At the PET-OMAD-S (machine-learned potential) level, SrN2 [No. 139] shows a lowest optical phonon at the zone centre (negative if imaginary) of 245.6 cm⁻¹. According to DFT (PBEsol), ordered Hf0.5Zr0.5N [No. 123] (at the lattice parameters of HfTiN2) has a lowest optical phonon at the zone centre (negative if imaginary) of 195.7 cm⁻¹. At the MEAM (force field) level, Pt2Cu3 [No. 166] shows a lowest optical phonon at the zone centre (negative if imaginary) of 55.33 cm⁻¹. According to DFT (r2SCAN), Sn3HfO8 [No. 65] has a lowest optical phonon at the zone centre (negative if imaginary) of 106.1 cm⁻¹. At the Tersoff (force field) level, Ge2Si [No. 12] (ε_biax = +1% in the (001) plane, all other strains zero) shows a lowest optical phonon at the zone centre (negative if imaginary) of 141.2 cm⁻¹. According to GFN1-xTB (tight binding), BP [P-6m2] (-2% biaxial strain in the (0001) plane) has a lowest optical phonon at the zone centre (negative if imaginary) of -301.0 cm⁻¹. According to PET-OMAD-S (machine-learned potential), hcp Mg [P63/mmc] (+3% biaxial strain in the (10-10) plane, other dimensions held) has a lowest optical phonon at the zone centre (negative if imaginary) of 115.3 cm⁻¹. According to DFT (PBE), Sc4YN5 [I4/mmm] (remark: doubtful) has a lowest optical phonon at the zone centre (negative if imaginary) of 93.95 cm⁻¹. At the PET-OMat-S (machine-learned potential) level, Ni6In2BiSb [Pmm2] shows a lowest optical phonon at the zone centre (negative if imaginary) of 54.80 cm⁻¹. At the DFT (LDA) level, Ga3P2As [No. 156] (uniaxial [0001] strain of +2.25%) shows a lowest optical phonon at the zone centre (negative if imaginary) of 64.43 cm⁻¹. According to DFT (PBEsol), t-ZrO2 (pressure: 2.5 GPa) has a lowest optical phonon at the zone centre (negative if imaginary) of 134.4 cm⁻¹. At the PET-OMat-S (machine-learned potential) level, Zr2Fe [No. 140] (uniaxial [100] strain of +1.5%) shows a lowest optical phonon at the zone centre (negative if imaginary) of 84.82 cm⁻¹. At the PET-OMat-S (machine-learned potential) level, ordered Cs0.5K0.5 [No. 221] (under biaxial strain of -2% in the (001) plane) shows a lowest optical phonon at the zone centre (negative if imaginary) of 46.67 cm⁻¹. At the DFT (PBEsol) level, RuCuAl2 [No. 123] (under biaxial strain of -2% in the (100) plane) shows a lowest optical phonon at the zone centre (negative if imaginary) of 153.8 cm⁻¹. According to DFT (PBEsol), ordered Si0.5Ge0.5 [No. 156] has a lowest optical phonon at the zone centre (negative if imaginary) of 62.48 cm⁻¹. According to rigid-ion Morse (force field), ordered Sr0.5Ca0.5O [No. 62] has a lowest optical phonon at the zone centre (negative if imaginary) of 36.47 cm⁻¹.